C-type yttria, oxygen-site nitrogen adjacent to oxygen-site fluorine, lowest formation energy configuration for each q / r2SCAN meta-GGA (remark: the pair may not be bound; the supercell may bias an open shell's anisotropy; not checked against measurements) / minimum eigenvalue of the elastic dipole tensor P(q = +3), electron chemical potential at the VBM (positive for a defect that expands the host) 1.9 eV / intermediate principal value of the elastic dipole tensor (positive = expansive) for charge state +3, Fermi level at the VBM 7.3 eV / P1 in the +3 charge state for EF = Ev (elastic dipole principal values ordered P1 ≥ P2 ≥ P3, positive for dilatation of the crystal) 12.4 eV
gallium(III) nitride, gallium-site boron, lowest formation energy configuration for each q / HSE06 hybrid DFT (remark: not checked against measurements) / minimum eigenvalue of the elastic dipole tensor P(q = +1), electron chemical potential at the VBM (positive for a defect that expands the host) -11.2 eV / intermediate principal value of the elastic dipole tensor (positive = expansive) for charge state +1, Fermi level at the VBM -11.2 eV / P1 in the +1 charge state for EF = Ev (elastic dipole principal values ordered P1 ≥ P2 ≥ P3, positive for dilatation of the crystal) -1.5 eV
cubic diamond (carbon), substitutional nitrogen dopant adjacent to a substitutional arsenic dopant, lowest formation energy configuration for each q / HSE06 hybrid DFT (remark: the pair may not be bound) / minimum eigenvalue of the elastic dipole tensor P(q = +2), electron chemical potential at the VBM (positive for a defect that expands the host) 29.2 eV / intermediate principal value of the elastic dipole tensor (positive = expansive) for charge state +2, Fermi level at the VBM 32.2 eV / P1 in the +2 charge state for EF = Ev (elastic dipole principal values ordered P1 ≥ P2 ≥ P3, positive for dilatation of the crystal) 32.2 eV
MnP-type nickel monosilicide in Pnma, #62, missing nickel atom adjacent to nickel-site gallium, most stable configuration on the diffusion path / DFT (PBEsol) (remark: a rival form or path lies close; not checked against measurements) / minimum principal component of the elastic dipole tensor (positive = expansive) -0.3 eV / P2, elastic dipole tensor eigenvalue with P1 ≤ P2 ≤ P3 (positive for expansion) 2.2 eV / largest principal value of the elastic dipole tensor (positive for lattice expansion) 5.7 eV
alpha-quartz silicon dioxide in P3_221, #154, missing oxygen atom adjacent to silicon-site magnesium, lowest formation energy configuration for each q / DD-r2SCAN (remark: the supercell may bias an open shell's anisotropy; not checked against measurements) / minimum eigenvalue of the elastic dipole tensor P(q = -1), electron chemical potential at the VBM (positive for a defect that expands the host) -0.3 eV / intermediate principal value of the elastic dipole tensor (positive = expansive) for charge state -1, Fermi level at the VBM 3.1 eV / P1 in the -1 charge state for EF = Ev (elastic dipole principal values ordered P1 ≥ P2 ≥ P3, positive for dilatation of the crystal) 8.5 eV
θ-copper dialuminide, aluminum-site chromium / RPBE (remark: not checked against measurements) / minimum principal component of the elastic dipole tensor (positive = expansive) -2.8 eV / P2, elastic dipole tensor eigenvalue with P1 ≤ P2 ≤ P3 (positive for expansion) -1.0 eV / largest principal value of the elastic dipole tensor (positive for lattice expansion) 0.6 eV
theta-aluminum oxide in C2/m, #12, hydrogen in an interstitial position adjacent to aluminum-site magnesium, lowest formation energy configuration for each q / HSE06 hybrid DFT (remark: the pair may not be bound; not checked against measurements) / minimum eigenvalue of the elastic dipole tensor P(q = -2), electron chemical potential at the VBM (positive for a defect that expands the host) 12.2 eV / intermediate principal value of the elastic dipole tensor (positive = expansive) for charge state -2, Fermi level at the VBM 13.1 eV / P1 in the -2 charge state for EF = Ev (elastic dipole principal values ordered P1 ≥ P2 ≥ P3, positive for dilatation of the crystal) 18.0 eV
4H-silicon carbide in P6_3mc, #186, nickel in an interstitial position, lowest formation energy configuration for each q / DD-r2SCAN (remark: not checked against measurements) / minimum eigenvalue of the elastic dipole tensor P(q = +2), electron chemical potential at the VBM (positive for a defect that expands the host) 2.5 eV / intermediate principal value of the elastic dipole tensor (positive = expansive) for charge state +2, Fermi level at the VBM 15.4 eV / P1 in the +2 charge state for EF = Ev (elastic dipole principal values ordered P1 ≥ P2 ≥ P3, positive for dilatation of the crystal) 15.4 eV
wurtzite AlN in P63mc, Hf on Al's site, in its lowest form at each charge / DD-r2SCAN (remark: not checked against measurements) / lowest eigenvalue of the elastic dipole tensor in charge state 0 (positive for lattice expansion) 11.8 eV / median of the three elastic dipole tensor eigenvalues for the defect with charge 0 (positive when the crystal tends to expand) 13.2 eV / largest eigenvalue of the defect force-dipole tensor at charge 0 (positive when the defect expands the lattice) 14.7 eV
β-gallium(III) oxide in C2/m, #12, iron in an interstitial position, most stable configuration on the diffusion path / DFT (PBEsol) (remark: a rival form or path lies close; the supercell may bias an open shell's anisotropy; not checked against measurements) / minimum eigenvalue of the elastic dipole tensor P(q = +2), electron chemical potential at the VBM (positive for a defect that expands the host) 10.8 eV / intermediate principal value of the elastic dipole tensor (positive = expansive) for charge state +2, Fermi level at the VBM 16.3 eV / P1 in the +2 charge state for EF = Ev (elastic dipole principal values ordered P1 ≥ P2 ≥ P3, positive for dilatation of the crystal) 19.7 eV
CuAu-type In0.5Ga0.5As, silver in an interstitial position, ordered alloy, at the energy minimum of the migration path / r2SCAN meta-GGA (remark: a rival form or path lies close; not checked against measurements) / minimum eigenvalue of the elastic dipole tensor P(q = +1), electron chemical potential at the VBM (positive for a defect that expands the host) 4.1 eV / intermediate principal value of the elastic dipole tensor (positive = expansive) for charge state +1, Fermi level at the VBM 7.6 eV / P1 in the +1 charge state for EF = Ev (elastic dipole principal values ordered P1 ≥ P2 ≥ P3, positive for dilatation of the crystal) 7.6 eV
monoclinic zirconium dioxide, zirconium-site indium, lowest formation energy configuration for each q / DD-r2SCAN (remark: not checked against measurements) / minimum eigenvalue of the elastic dipole tensor P(q = -1), electron chemical potential at the VBM (positive for a defect that expands the host) 2.1 eV / intermediate principal value of the elastic dipole tensor (positive = expansive) for charge state -1, Fermi level at the VBM 2.1 eV / P1 in the -1 charge state for EF = Ev (elastic dipole principal values ordered P1 ≥ P2 ≥ P3, positive for dilatation of the crystal) 6.6 eV